crystal, symmetry, case, theory, remark, result
baddeleyite-type HfO₂, -, "Y on the Hf site, M_tot = 1 μ_B at q = 0, M_tot = 0 μ_B at q = -1", DD-r2SCAN, the same atoms are lower as another defect, ΔQ (0/-1) 3.55 amu^½ Å; maximum atomic displacement between charge states 0 and -1 0.17 Å
interstitial hydrogen near the interface between amorphous Al₂O₃ and the underlying amorphous InGaZnO₄, -, "within amorphous InGaZnO₄, 0.4 Å off interface 2, attached to 1 O in charge state q = +1, to 1 In in charge state q = -1", DFT-HSE06, one site in one model; one charge is only metastable; the glass itself may hold the carrier; its depth differs with its charge; this method missed its lab check; includes rebonding, ΔQ (+1/-1) 20.9 amu^½ Å
monoclinic HfZrO₄ (hafnium zirconium oxide), Pc, "H in an interstitial position, M_tot = 1 μ_B at q = 0, M_tot = 0 μ_B at q = -1", DFT-HSE06, one charge is never the lowest (negative U), ΔQ (0/-1) 5.58 amu^½ Å; maximum atomic displacement between charge states 0 and -1 0.67 Å
diamond cubic Si, -, "substitutional Pd atom complexed with H in an interstitial position, M_tot = 1 μ_B at q = 0, M_tot = 0 μ_B at q = -1", DFT-HSE06, the spin is unsure, ΔQ (0/-1) 2.90 amu^½ Å; maximum atomic displacement between charge states 0 and -1 0.69 Å
wurtzite ZnO, P6₃mc, "missing O atom complexed with H in an interstitial position, net spin moment: 0 μB for charge +3, 1 μB for charge +2, metastable defect configuration for charge +2", DD-r2SCAN, one charge is never the lowest (negative U); the pair isn't bound at some charges, ΔQ (+3/+2) 5.87 amu^½ Å; maximum atomic displacement between charge states +3 and +2 0.42 Å
4H-SiC, P63mc, "interstitial Co, net spin 2 μB at charge +1 and 1 μB at charge 0, in a metastable form at charge 0", DD-r2SCAN, one charge is never the lowest (negative U), ΔQ (+1/0) 5.89 amu^½ Å; maximum atomic displacement between charge states +1 and 0 0.73 Å
α-GaN, -, "Ir in an interstitial position, M_tot = 1 μ_B at q = 0, M_tot = 0 μ_B at q = -1", DD-r2SCAN, -, ΔQ (0/-1) 1.89 amu^½ Å; maximum atomic displacement between charge states 0 and -1 0.16 Å
wurtzite AlN, -, "Cd on the Al site, M_tot = 2 μ_B at q = +1, M_tot = 1 μ_B at q = 0", DFT-r2SCAN, -, ΔQ (+1/0) 0.87 amu^½ Å; maximum atomic displacement between charge states +1 and 0 0.06 Å
zinc-blende GaAs, -, "missing Ga atom, M_tot = 1 μ_B at q = -2, M_tot = 0 μ_B at q = -3", HISS, -, ΔQ (-2/-3) 3.84 amu^½ Å; maximum atomic displacement between charge states -2 and -3 0.31 Å
interstitial oxygen near the interface between amorphous Al₂O₃ and the underlying amorphous InGaZn₄O₇, -, "at a depth of 1.4 Å in amorphous Al₂O₃ from interface 2, first shell of 2 Al + 1 In for defect charge +1 and 2 Al + 1 In for -2", DFT-HSE06, one site in one model; a metastable level; the glass itself may hold the carrier; the defect moves or rebonds away from this site; its depth differs with its charge; this method missed its lab check; includes rebonding, ΔQ (0/-1) 19.9 amu^½ Å
α-Al2O3, R-3c, "P on O's site, net spin 1 μB at charge +4 and 0 μB at charge +3", DFT-HSE06, it has rearranged away from the named sites; an unsure charge correction, ΔQ (+4/+3) 2.36 amu^½ Å; maximum atomic displacement between charge states +4 and +3 0.36 Å
zinc-blende GaP, F-43m, "Tc on Ga's site, net spin 0 μB at charge 0 and 1 μB at charge -1", HISS, -, ΔQ (0/-1) 1.98 amu^½ Å; maximum atomic displacement between charge states 0 and -1 0.15 Å